Computed values

Formula  Symmetry  Case  Theory  Remark  Result  measured
TaNb₂N₃  P6̄m2, hexagonal  at a (0001) biaxial strain of +1.5%  r2SCAN  -  DOS near E_F (about ±0.4 eV) 0.112 states/eV per atom  -
Sn₂GeSi  P3m1, trigonal  As_Si defect (next to 4 Sn), on 1 of 8 sublattice sites  LAK  -  DOS near E_F (about ±0.4 eV) 0.171 states/eV per atom  -
TiWCS  P6̄m2, hexagonal  Br_S defect (next to 6 W), on 1 of 8 sublattice sites  PBE  -  DOS near E_F (about ±0.4 eV) 0.444 states/eV per atom  -
FeCo₃PtNi₃  P4̄m2, tetragonal  Al_Co defect (next to 4 Co, 4 Ni and 4 Pt), on 1 of 12 sublattice sites  LDA  -  DOS near E_F (about ±0.4 eV) 1.152 states/eV per atom; electron spin polarization in an energy window around E_F -47.46 %; total magnetization of the cell 35.93 Bohr magnetons; largest on-site spin moment 2.566 Bohr magnetons  -
CrMnB₂  Amm2, orthorhombic  -  PBEsol  -  DOS near E_F (about ±0.4 eV) 0.747 states/eV per atom; electron spin polarization in an energy window around E_F 23.72 %; largest on-site spin moment 1.551 Bohr magnetons  -
Hf2Ta3C5  C2/m  -  PBE  -  DOS near E_F (about ±0.4 eV) 0.257 states/eV per atom  -
Ni₄As₃Se₅  R3, rhombohedral  neutral As_Se defect (site 3 of 3), 24 atoms per supercell  PBEsol  -  DOS near E_F (about ±0.4 eV) 0.504 states/eV per atom  -
ZrSeTe  P3̄m1, trigonal  N_Se defect, on 1 of 8 sublattice sites  LDA  -  DOS near E_F (about ±0.4 eV) 0.272 states/eV per atom  -
CuMnSb  I4̄m2, tetragonal  -  PBEsol  -  DOS near E_F (about ±0.4 eV) 0.403 states/eV per atom; largest on-site spin moment 3.833 Bohr magnetons  CuMnSb (cubic, F-43m): ordered moment = 3.9 μB (for Mn, 4.2 K)
V2S2SeTe  P3m1  -  PBE+D3(BJ)  -  DOS near E_F (about ±0.4 eV) 0.625 states/eV per atom; electron spin polarization in an energy window around E_F -24.90 %; largest on-site spin moment 0.880 Bohr magnetons  -
GaBSb₂  R3m, rhombohedral  Si_Sb defect (next to 3 B and 1 Ga), on 1 of 14 sublattice sites  PBE  -  DOS near E_F (about ±0.4 eV) 0.106 states/eV per atom  -
Zr₃C₂  R3m, rhombohedral  Si_C defect (site 1 of 2), x_Si = 25%  PBEsol  doubtful: the average over energy may be far from the value at the Fermi level itself, and can even change the other way  DOS near E_F (about ±0.4 eV) 0.586 states/eV per atom  -
rock-salt GdS  -  neutral V_Gd defect, 32 atoms per supercell  PBEsol  not the ground state  DOS near E_F (about ±0.4 eV) 0.854 states/eV per atom; electron spin polarization in an energy window around E_F -64.71 %; total magnetization of the cell 102.2 Bohr magnetons; largest on-site spin moment 6.775 Bohr magnetons  -
TaW2MoS8  Pmm2  -  LDA  -  DOS near E_F (about ±0.4 eV) 0.215 states/eV per atom  -
cubic RuTe₂  -  -  r2SCAN  -  DOS near E_F (about ±0.4 eV) 0.395 states/eV per atom  -
NaPt₃B  P6/mmm, hexagonal  neutral V_B defect, 30 atoms per supercell  r2SCAN  -  DOS near E_F (about ±0.4 eV) 0.333 states/eV per atom  -
PdTa₂S₃Se₃  Cm, monoclinic  neutral V_Ta defect (next to 3 S and 4 Se), 27 atoms per supercell  LDA  -  DOS near E_F (about ±0.4 eV) 0.243 states/eV per atom  -
MgCuO₂  I4₁/amd, tetragonal  -  LDA  -  DOS near E_F (about ±0.4 eV) 0.376 states/eV per atom  -
WSiC₂  P3m1, trigonal  Al_Si defect (site 2 of 3), on 1 of 12 sublattice sites  r2SCAN  -  DOS near E_F (about ±0.4 eV) 0.322 states/eV per atom  -
A15 Nb₃Ir  -  neutral V_Ir defect, 32 atoms per supercell  PBEsol  -  DOS near E_F (about ±0.4 eV) 0.855 states/eV per atom  -
Mo₂PAs₃  Cm, monoclinic  Si_As defect (site 1 of 3), x_Si = 11.1%  PBEsol  -  DOS near E_F (about ±0.4 eV) 0.327 states/eV per atom  -
rock-salt ScN  -  Hf_Sc defect, on 1 of 16 sublattice sites  LDA  -  DOS near E_F (about ±0.4 eV) 0.069 states/eV per atom  -
ZrTiN₂  P4/mmm, tetragonal  -  LDA  -  DOS near E_F (about ±0.4 eV) 0.398 states/eV per atom  -
TiFeB₂  Pmn2₁, orthorhombic  -  r2SCAN  not the ground state  DOS near E_F (about ±0.4 eV) 0.358 states/eV per atom; electron spin polarization in an energy window around E_F 12.15 %; largest on-site spin moment 2.103 Bohr magnetons  -
Pt₅S₂Se₈  P1, triclinic  Bi_Pt defect (site 1 of 5), on 1 of 10 sublattice sites  rVV10  -  DOS near E_F (about ±0.4 eV) 0.270 states/eV per atom  -
CaF2-type PtAl₂  -  neutral Al_Pt defect, 24 atoms per supercell  r2SCAN  -  DOS near E_F (about ±0.4 eV) 0.349 states/eV per atom  -
TaMoN  P4/nmm  W substituting for Ta, 25% W  PBE  -  DOS near E_F (about ±0.4 eV) 0.315 states/eV per atom  -
WMoN₂  P3m1, trigonal  -  r2SCAN  doubtful: the average over energy may be far from the value at the Fermi level itself, and can even change the other way  DOS near E_F (about ±0.4 eV) 0.654 states/eV per atom  -
Sb₂AsS₂  C2/m, monoclinic  neutral Sb_As defect, 30 atoms per supercell  PBEsol  doubtful: the average over energy may be far from the value at the Fermi level itself, and can even change the other way  DOS near E_F (about ±0.4 eV) 0.059 states/eV per atom  -
PbGe₇  P3m1, trigonal  -  LDA  -  DOS near E_F (about ±0.4 eV) 0.130 states/eV per atom  -
FeSe  -  As_Se defect in a sheet, x_As = 12.5%  PBEsol  doubtful  DOS near E_F (about ±0.4 eV) 0.851 states/eV per atom  -
CaHgGeSb₂  P6̄m2, hexagonal  Sc_Ca defect, x_Sc = 25%  optB88-vdW  -  DOS near E_F (about ±0.4 eV) 0.405 states/eV per atom  -